Computed values

Ga2Al2SiO8 [Cm], N substituting for O (next to 2 Al and 1 Si), 6.25% N by mBJ => net spin moment of the cell 1 μB, largest spin moment on one atom 0.604 μB
FeOCl-type hafnium nitride chloride, neutral nitrogen vacancy (V(N)), 24 atoms per supercell by DFT-LDA (remark: doubtful) => net spin moment of the cell 0.043 μB, largest spin moment on one atom 0.008 μB
hexagonal HgKAs [P63/mmc, no. 194], tin substitutional on arsenic (Sn(As)), doped with 5.56% tin by GGA-PBEsol (remark: doubtful) => net spin moment of the cell 0.195 μB, largest spin moment on one atom 0.024 μB
hexagonal MoSeTe [P-6m2, no. 187], neutral molybdenum on the tellurium site (Mo(Te)), 24 atoms per supercell by GGA-PBE (remark: doubtful) => net spin moment of the cell 0.251 μB, largest spin moment on one atom 0.170 μB
cubic KCsO [F-43m, no. 216], neutral potassium vacancy (V(K)), 48 atoms per supercell by GGA-PBEsol => net spin moment of the cell 0.998 μB, largest spin moment on one atom 0.067 μB
rhombohedral ordered In1.5Ga0.5O3 [R3, no. 146], neutral fluorine interstitial defect (F(i)), 40 atoms per supercell by GGA-PBEsol => net spin moment of the cell 1 μB, largest spin moment on one atom 0.133 μB
r-BN [R3m], neutral N vacancy, 50-atom cell by r²SCAN+rVV10 => net spin moment of the cell 1 μB, largest spin moment on one atom 0.047 μB
trigonal V3WS4Te4 [P3m1, no. 156], iodine substitutional on tellurium (I(Te)) (site 3 of 4), doped with 25% iodine by HSE => net spin moment of the cell 2.324 μB, largest spin moment on one atom 1.442 μB
InS [P-6m2], neutral In vacancy (site 2 of 2), under +3% of biaxial strain in the (0001) plane, 32-atom cell by PBE+D3(BJ) (remark: doubtful: the moment doesn't fit the electron count, so bands are partly filled on this k-mesh) => net spin moment of the cell 0.778 μB, largest spin moment on one atom 0.065 μB
trigonal ordered MoS0.5Se1.5 [P3m1, no. 156], neutral sulfur on the molybdenum site (S(Mo)) (next to 3 S and 3 Se), 24 atoms per supercell by PBE+D3(BJ) (remark: doubtful: the moment doesn't fit the electron count, so bands are partly filled on this k-mesh) => net spin moment of the cell 0.687 μB, largest spin moment on one atom 0.089 μB
Be2SiGeAs4 [I-4], Sb substituting for Si, 1 in 5 by TASK (remark: doubtful: the moment doesn't fit the electron count, so bands are partly filled on this k-mesh) => net spin moment of the cell 0.854 μB, largest spin moment on one atom 0.070 μB
monoclinic ordered Sn0.5Si0.5O2 [P21, no. 4], fluorine substitutional on oxygen (F(O)) (site 3 of 8), site fraction 1/16 by PBE+D3 (remark: doubtful) => net spin moment of the cell 0.397 μB, largest spin moment on one atom 0.098 μB